Computed values

Crystal & System & Method & Remark & Result \\
\hline
La-doped wurtzite GaN with La on 4.17% of cation sites & no applied stress, one quasirandom Ga46La2N48 supercell, single-domain homogeneous reversal by way of the h-BN-type structure & r²SCAN+rVV10 & - & V‡ per cation site 22.99 Å^3; c/a ratio at the saddle point 1.426; theoretical E_gap (at the transition state) 1.73 eV \\
Fe-doped polar orthorhombic ZrO2 (Pca2₁) with Fe on 18.8% of cation sites and charge-compensating vacancies on 4.69% of O sites & cell relaxed to zero stress, single Zr26Fe6O61 SQS, all units switched together via the tetragonal structure & r²SCAN+rVV10 & includes an atom's hop to another site; an electronic state is unsure & V‡ per cation site 33.36 Å^3; theoretical E_gap (at the transition state) 1.55 eV \\
polar orthorhombic (Pca21) Hf0.5Zr0.5O2 & (101) film at -1% biaxial strain, one quasi-random Hf16Zr16O64 cell & r²SCAN+rVV10 & - & cell volume per cation 33.11 Å^3; mean anion polar displacement (fluorite reference) 0.296 Å; σin-plane, mean (+ tensile, − compressive) -4.1 GPa \\
rocksalt-structured AlN with substitutional La at a cation fraction of 4.17% & zero pressure, one Al46La2N48 SQS & r²SCAN+rVV10 & - & cell volume per cation 17.42 Å^3 \\
antipolar Pbca-HfO2 with 6.25% of the host cations replaced by dysprosium and 1.56% of the oxygen sites left vacant to compensate & zero pressure, one Hf30Dy2O63 SQS & r²SCAN+rVV10 & - & cell volume per cation 33.34 Å^3 \\
polar orthorhombic (Pca21) HfO2 with Si on 6.25% of the cation sites & Hf30Si2O64 SQS (one configuration), (111) film strained biaxially by 0%, collective polarization reversal, o-t-o path & r²SCAN+rVV10 & the tetragonal structure is distorted & V‡ per cation site 33.28 Å^3; theoretical E_gap (at the transition state) 4.83 eV \\
antipolar Pbca-ZrO2 with 6.25% of the host cations replaced by gadolinium and 1.56% of the oxygen sites left vacant to compensate & film constrained in plane to the (111) net of the polar phase, biaxially strained by +2%, own lowest-energy orientation, alloy modeled by one Zr30Gd2O63 SQS & r²SCAN+rVV10 & - & cell volume per cation 34.89 Å^3; σin-plane, mean (+ tensile, − compressive) 6.9 GPa \\
wurtzite Al0.67Sc0.33N with Ga on 8.33% of the cation sites & (0001) film at -2% biaxial strain, one quasi-random Al28Sc16Ga4N48 cell & r²SCAN+rVV10 & - & cell volume per cation 22.79 Å^3; c/a lattice parameter ratio 1.605; mean wurtzite internal parameter u 0.3835; σin-plane, mean (+ tensile, − compressive) -6.4 GPa \\
zinc blende GaN co-doped with 6.25% Zn and 2.08% Mo on the cation sites & zero pressure, one Ga44Zn3MoN48 SQS & r²SCAN+rVV10 & - & cell volume per cation 22.80 Å^3 \\
ZnO (wurtzite) & (0001) film, equibiaxial strain -1%, lowest known unconstrained path from this search for polarization switching in 48 f.u. & r²SCAN+rVV10 & - & V‡ per cation site 23.62 Å^3; c/a ratio at the saddle point 1.675; theoretical E_gap (at the transition state) 1.19 eV \\
Lu-doped wurtzite Ga0.75Sc0.25N with Lu on 4.17% of cation sites & zero stress, single Ga34Sc12Lu2N48 SQS, lowest-energy unconstrained switching path found, 48 f.u. reversed & r²SCAN+rVV10 & - & V‡ per cation site 24.84 Å^3; c/a ratio at the saddle point 1.583; theoretical E_gap (at the transition state) 2.45 eV \\
polar orthorhombic (Pca21) ZrO2 with Te on 6.25% of the cation sites & stress-free boundary conditions, one quasirandom Zr30Te2O64 simulation cell, whole-cell polarization switching that swaps polar and spacer layers & r²SCAN+rVV10 & the band's highest image may be no saddle; another path to the same state is lower & V‡ per cation site 36.98 Å^3; theoretical E_gap (at the transition state) 3.43 eV \\